DFT (PBEsol) predicts that GaAl4N2P3 [I-4m2] (-3.6% biaxial strain in the (001) plane, other dimensions held) has an E_strain of 37.70 meV atom⁻¹ and an average in-plane stress (tensile positive) of -11.47 GPa.